compound & space group & case & functional & remark & result \\
\hline
tantalum tungsten titanium carbide Ta2W2TiC5 & No. 139 & - & GGA-PBEsol & - & density of states within about 0.2 eV of the Fermi level 0.366 states/eV per atom; shear modulus (Hill average) 208.6 GPa; Young's modulus (Hill average) 521.5 GPa; elastic constant C11 601.0 GPa; elastic constant C12 295.2 GPa; elastic constant C13 146.9 GPa \\
titanium cobalt silicide TiCoSi & No. 62 & (001) surface plane, thickness t = 6.9 Å & r²SCAN & - & density of states within about 0.2 eV of the Fermi level 1.044 states/eV per atom \\
TiNbGe2Si2(100) surface & No. 5 & thickness t = 8.5 Å & r²SCAN & doubtful: the k-mesh, or the interpolation on it, may be too coarse & density of states within about 0.2 eV of the Fermi level 0.550 states/eV per atom \\
MnNi2Si & - & (110) film, about 8 Å thick, with Fe for the outermost Mn & GGA-PBE & - & density of states within about 0.2 eV of the Fermi level 0.853 states/eV per atom; spin polarisation near the Fermi level -38.14 %; largest spin moment on one atom 3.286 μB \\
intermetallic LiCaMg2(110) surface & No. 123 & thickness t = 7.7 Å & GGA-PBEsol & doubtful & density of states within about 0.2 eV of the Fermi level 0.809 states/eV per atom \\
FeNiSi4 & R-3m & (11-20) surface, 7.6 Å film & LDA & doubtful & density of states within about 0.2 eV of the Fermi level 0.613 states/eV per atom \\
dhcp Co & P63/mmc & (10-10) surface, 6.5 Å film & GGA-PBE & - & density of states within about 0.2 eV of the Fermi level 1.123 states/eV per atom; spin polarisation near the Fermi level -76.48 %; largest spin moment on one atom 1.802 μB \\
HfTiNbN3 & I4mm & - & RPBE & - & density of states within about 0.2 eV of the Fermi level 0.358 states/eV per atom \\
C11b NbSi2 & - & - & GGA-PBE & - & density of states within about 0.2 eV of the Fermi level 0.313 states/eV per atom; mean Fermi velocity 6.699 10⁵ m/s \\
Ge & No. 206 & - & optB86b-vdW & - & density of states within about 0.2 eV of the Fermi level 0.207 states/eV per atom \\
intermetallic TaTi & No. 221 & - & PW91 & - & density of states within about 0.2 eV of the Fermi level 2.067 states/eV per atom; mean Fermi velocity 3.606 10⁵ m/s \\
hcp Y & No. 194 & - & r2SCAN+rVV10 & - & density of states within about 0.2 eV of the Fermi level 1.854 states/eV per atom; mean Fermi velocity 2.838 10⁵ m/s \\
ZrTiGe2Si2 & No. 5 & - & GGA-PBEsol & - & density of states within about 0.2 eV of the Fermi level 0.349 states/eV per atom \\
tantalum tungsten silicide Ta2WSi6 & No. 21 & (001) surface plane, thickness t = 13.1 Å & AM05 & - & density of states within about 0.2 eV of the Fermi level 0.589 states/eV per atom \\
titanium chromium carbide TiCrC2 & No. 166 & - & GGA-PBEsol & - & density of states within about 0.2 eV of the Fermi level 0.480 states/eV per atom; mean Fermi velocity 2.865 10⁵ m/s \\
ZrGa3 & I4/mmm & (100) surface, 3.9 Å film & r²SCAN & - & density of states within about 0.2 eV of the Fermi level 0.631 states/eV per atom \\
PdAu & R-3m & (11-20) surface, 9.9 Å film & r²SCAN & doubtful & density of states within about 0.2 eV of the Fermi level 0.708 states/eV per atom \\
Li2GaPTe & - & thin film exposing the (110) face, thickness ≈ 10 Å, indices referred to the ordered cell, Ag substituted for the outermost Li & revPBE & - & density of states within about 0.2 eV of the Fermi level 0.284 states/eV per atom \\
intermetallic TiW2(100) surface & No. 69 & thickness t = 9.5 Å & GGA-PBEsol & - & density of states within about 0.2 eV of the Fermi level 1.182 states/eV per atom \\
B2 NiAl & Pm-3m & (110) surface, 18.4 Å film & GGA-PBEsol & - & density of states within about 0.2 eV of the Fermi level 0.466 states/eV per atom \\
intermetallic PdPt(100) surface & No. 129 & thickness t = 5.5 Å & GGA-PBE & - & density of states within about 0.2 eV of the Fermi level 1.974 states/eV per atom \\
tantalum vanadium carbide TaVC & No. 156 & (11-20) surface plane, thickness t = 7.6 Å & GGA-PBE & - & density of states within about 0.2 eV of the Fermi level 0.789 states/eV per atom \\
Cs2ZrPAs & Immm & (100) surface, 10.4 Å film & GGA-PBE & - & density of states within about 0.2 eV of the Fermi level 0.868 states/eV per atom \\
Fe & - & thin film exposing the (110) face, with a thickness of about 10 Å & WC & - & density of states within about 0.2 eV of the Fermi level 1.167 states/eV per atom; spin polarisation near the Fermi level 15.25 %; largest spin moment on one atom 2.521 μB \\
Ti2VMoN2 & Imm2 & (100) surface, 8.0 Å film & LDA & - & density of states within about 0.2 eV of the Fermi level 0.863 states/eV per atom \\
intermetallic AgInBi(100) surface & No. 44 & thickness t = 6.4 Å & GGA-PBEsol & - & density of states within about 0.2 eV of the Fermi level 0.356 states/eV per atom \\
hafnium telluride HfTe2 & No. 164 & freestanding sheet, 2 ML & GGA-PBEsol & - & density of states within about 0.2 eV of the Fermi level 0.242 states/eV per atom \\
intermetallic AgAu2(010) surface & No. 71 & thickness t = 8.2 Å & GGA-PBEsol & - & density of states within about 0.2 eV of the Fermi level 0.291 states/eV per atom \\
intermetallic MgLa6In & No. 8 & - & GGA-PBE & - & density of states within about 0.2 eV of the Fermi level 1.380 states/eV per atom \\
Ti6CN5 & C2/m & (010) surface, 9.0 Å film & r²SCAN & - & density of states within about 0.2 eV of the Fermi level 0.401 states/eV per atom \\
TaNbC2 & P-6m2 & (11-20) surface, 6.0 Å film & r²SCAN & - & density of states within about 0.2 eV of the Fermi level 0.402 states/eV per atom \\
Ru3Co4 & C2/m & (100) surface, 12.4 Å film & LDA & - & density of states within about 0.2 eV of the Fermi level 1.611 states/eV per atom \\